First-principles data

Crystal	Case	Theory	Remark	BE(O 1s) relative to E<sub>vac</sub> of the surface prior to adsorption (single-line experimental calibration) [eV]	O 1s relative binding energy (substrate line set to zero) [eV]	Initial-state contribution to the O 1s core-level shift relative to the substrate peak [eV]	Final-state component of the O 1s CLS (referenced to the substrate line) [eV]
OH-terminated m-HfO<sub>2</sub>(001) (7.6 bridging OH nm⁻²)	surface O atom (bonded to 2 Hf, and to Hf of the adsorbate; accepting an H bond from O; 0.2 Å below the adsorbate-free surface's top heavy atom) beside intact adsorbed HfCp(NMe2)3, adsorbed at an areal density of 0.95/nm²	r2SCAN ΔSCF on r2SCAN+rVV10 geometries	its lab check passed, but had no case like this; partly dissociated, with a bond stretched by over 18%; at best metastable, as a reacted form is lower	535.21	-0.09	-0.07	-0.02
α-cristobalite SiO<sub>2</sub>(101) surface with 4.9 single silanol groups per nm²	surface O atom (bonded to H and Si, and to Y of the adsorbate; donating an H bond to O; 0.1 Å below the adsorbate-free surface's top heavy atom) beside the adsorbed product of the step O-Y(C5H5)2* + O3 → O-Y(C5H5)(C5H5O3)* (earlier: YCp3 binds at O-H and loses Cp as CpH), adsorbed at an areal density of 0.61/nm²	r2SCAN ΔSCF on r2SCAN+rVV10 geometries	its lab check passed, but had no case like this; the product may have lower forms	539.18	1.21	1.11	0.10